Computed values

- free pair of neutral strontium and antimony atoms, lowest-energy state found, zero impact parameter, as a function of c.m. collision energy: scalar-relativistic CCSD(T) (remark: not checked against measurements) distance of closest approach (at 1000 eV) 0.697 Å, distance of closest approach (at 3000 eV) 0.4894 Å
- InGaZnO₄ with an amorphous structure, O atom (bonded to 1 In, 1 Ga and 2 Zn; to 1 In, 2 Ga and 1 Zn without the defect; 3.53 Å from the defect) at interstitial H (charge -1; as a hydroxyl; nearest metals Zn at 2.4 Å, Ga at 2.5 Å, Ga at 2.5 Å, In at 2.7 Å and Zn at 3.2 Å): DFT (r2SCAN) (remark: not checked against measurements; a learned potential made the glass; metals trap two of the electrons, and in HSE06 such forms are almost never as stable as charge +1; includes a lasting rearrangement of the glass; without the cell's charged background, about 0.2 eV higher per unit of positive charge; with the core hole its sign may differ) initial-state O 1s binding-energy shift (relative to its element's mean in the defect-free film) -0.07 eV, initial-state O 1s binding-energy shift (relative to the same atom without the defect) 0.17 eV
- the gas-phase dissociation AlH2Me → AlH2 + CH3: CCSD(T)//ωB97X-D3(BJ) (remark: not checked against measurements) bond dissociation energy at 0 K 3.50 eV
- wurtzite AlN with 16.7% Gd on the cation sublattice, (0001) film, equibiaxial strain +1%, one SQS realization (Al₄₀Gd₈N₄₈), single polarization domain: r2SCAN+rVV10 clamped-ion piezoelectric constant e33 -0.48 C/m², internal-strain part of the piezoelectric constant e33 2.26 C/m², clamped-ion elastic constant C33 398 GPa